DFT results

Within transition-state theory on HSE06-D3(BJ)//r2SCAN+rVV10, the reaction O-H* + HfCp(NMe2)3 → O-Hf(C5H5)(NMe2)2* + HNMe2 (HfCp(NMe2)3 = (cyclopentadienyl)tris(dimethylamido)hafnium) at a full inhibitor layer of (dimethylamino)trimethylsilane (bound by SiMe3(NMe2) + H* → SiC3H9* + C2H7N; 2.8 per nm²), less one molecule per cell, on amorphous SiO2 with 4.1 OH per nm² (1.45 nm² cell, gas at 10 Pa) (remark: not checked against measurements; one patch of a glass that a learned potential made; the slab has a lower form; with estimated vibrations) is found to have a log10 of the net rate per site in s⁻¹ at 150 °C, for this reaction in the absence of competing ones of 2.6, a log10 of the net rate per site in s⁻¹ at 250 °C, for this reaction in the absence of competing ones of 1.3 and a log10 of the net rate per site in s⁻¹ at 350 °C, for this reaction in the absence of competing ones of 0.5. Within transition-state theory on HSE06-D3(BJ)//r2SCAN+rVV10, the reaction RuO4 → RuO4* (in which the surface's Si-N bond parts) at a full inhibitor layer of methanesulfonic acid (bound by MeSO3H + NH2* → CH3SO3* + NH3; 3.4 per nm²), less one molecule per cell, on amorphous Si3N4 film surface with NH2 and NH site densities of 4.3 and 4.3 nm⁻², respectively (A = 1.16 nm², P = 10 Pa) (remark: not checked against measurements; a structure isn't fully relaxed; from a constrained structure, not a true saddle; its edge-sharing tetrahedra may be unusually reactive; one patch of a glass that a learned potential made; the final products' energy is unknown; the slab has a lower form; with estimated vibrations) is found to have a log10 of the net rate per site in s⁻¹ at 150 °C, for this reaction in the absence of competing ones of -34.2, a log10 of the net rate per site in s⁻¹ at 250 °C, for this reaction in the absence of competing ones of -27.5 and a log10 of the net rate per site in s⁻¹ at 350 °C, for this reaction in the absence of competing ones of -22.9. Within transition-state theory on HSE06-D3(BJ)//r2SCAN+rVV10, the reaction [C6H6N]* + Mo(C6H6)2 → [C6H6N]Mo(C6H6)* + C6H6 at a full inhibitor layer of aniline (bound by aniline + OH* → C6H6N* + H2O; 4.5 per nm²) on a-Al2O3 slab with 7.2 surface OH per nm² (A = 1.11 nm², P = 10 Pa) (remark: not checked against measurements; a higher saddle may lie on the way; a structure isn't fully relaxed; from a constrained structure, not a true saddle; one patch of a glass that a learned potential made; the slab has a lower form; with estimated vibrations) is found to have a log10 of the net rate per site in s⁻¹ at 150 °C, for this reaction in the absence of competing ones of -59.3, a log10 of the net rate per site in s⁻¹ at 250 °C, for this reaction in the absence of competing ones of -47.8 and a log10 of the net rate per site in s⁻¹ at 350 °C, for this reaction in the absence of competing ones of -39.9. Within transition-state theory on r2SCAN+rVV10, the reaction Ta(NMe2)5 → C10H29N5Ta* + H* (by C-H scission; Ta(NMe2)5 = pentakis(dimethylamido)tantalum) at a full inhibitor layer of bis(dimethylamino)dimethylsilane (bound by SiMe2(NMe2)2 → SiC6H17N2* + ½ H2; 1.9 per nm²), less one molecule per cell, on bare Ru(0001) slab (A = 1.57 nm², P = 10 Pa) (remark: not checked against measurements; assumes that the H is carried off; with estimated vibrations) is found to have a log10 of the net rate per site in s⁻¹ at 150 °C, for this reaction in the absence of competing ones of 3.9, a log10 of the net rate per site in s⁻¹ at 250 °C, for this reaction in the absence of competing ones of 2.3 and a log10 of the net rate per site in s⁻¹ at 350 °C, for this reaction in the absence of competing ones of 0.9.